Simulation summary

Crystal  Symmetry  System  Theory  Remark  Result
T1-phase sodium niobium oxide  -  ε_biax = -1.5% in the (001) plane  GGA-PBEsol  -  strain energy 5.028 meV/atom; ⟨σ_∥⟩ (tension positive) -4.269 GPa
Lu1 Mn3 O9 Sc2  P63cm  -  PBE+U  -  cell volume per atom 11.7 Å³/atom
C1 Hf1 N1 Ti1  R3m  uniaxially strained by +3% along [0001]  GGA-PBEsol  -  a-axis lattice constant 3.106 Å; unit cell dimension c 15.71 Å; mass per unit volume 9.583 g/cc; average nearest-neighbor distance 2.198 Å; distance from hafnium to the closest atom in its first coordination shell 2.255 Å; maximum first-shell bond length around hafnium 2.256 Å
O19 P5 Rb1 V3  P1  -  PBE+U  -  cell volume per atom 14.5 Å³/atom
tungsten dinitride  P63/mmc  -  AM05  -  Hill shear modulus 238.5 GPa; Hill-averaged Young's modulus 591.4 GPa; C11 610.3 GPa; C12 196.8 GPa; C13 219.6 GPa
Cu1 Ni1 Ru2  Pmmm  ε_biax = -1.5% in the (001) plane  GGA-PBEsol  -  a-axis lattice constant 2.526 Å; b lattice parameter 3.678 Å; unit cell dimension c 5.220 Å; mass per unit volume 11.11 g/cc; average nearest-neighbor distance 2.526 Å; distance from copper to the closest atom in its first coordination shell 2.526 Å
Ga4 In1 P2 Sb3  R3m  -  GGA-PBEsol  -  average DOS within approximately ±0.2 eV of the Fermi level 0.032 states/eV per atom
Al2 N5 Sc3  C2/m  ε_biax = -3% in the (100) plane  GGA-PBEsol  -  strain energy 30.33 meV/atom; ⟨σ_∥⟩ (tension positive) -16.47 GPa
Ga3PAs2  Imm2  -  MACE-MPA-0 (machine-learned potential)  -  Hill shear modulus 39.69 GPa; Hill-averaged Young's modulus 100.9 GPa; ν (Hill average) 0.271; calculated Vickers hardness (empirical relation) 5.994 GPa; longitudinal acoustic velocity (polycrystalline average) 5.145 km/s; v_t (polycrystal) 2.885 km/s
C4 Nb1 Ta1 W2  P2/m  ε_biax = -1% in the (100) plane  PET-OMat-S (machine-learned potential)  -  strain energy 3.633 meV/atom; ⟨σ_∥⟩ (tension positive) -5.330 GPa
F2 Na1 Rb1  R-3m  -  HSE06@PBE  -  calculated minimum direct energy gap 7.677 eV
Ag1 Ni1 O7 P2  Cc  -  PBE+U  -  cell volume per atom 13.9 Å³/atom
PrRu3B2  P6/mmm  -3% biaxial strain in the (0001) plane, other dimensions held  GGA-PBEsol  -  total magnetic moment per atom 0.02 Bohr magnetons per atom
Mo1 O6 Re1  P4/mmm  -  GGA-PBE  doubtful  average DOS within approximately ±0.4 eV of the Fermi level 0.148 states/eV per atom
CuBr2  -  sheet  PET-OMat-S (machine-learned potential)  -  lowest ω_opt(Γ) (< 0 if imaginary) -35.10 cm⁻¹
Mo5 Ti3  C2/m  -  PET-MAD-S 1.6 (machine-learned potential)  without LO-TO splitting  highest optical phonon frequency at Γ 272 cm⁻¹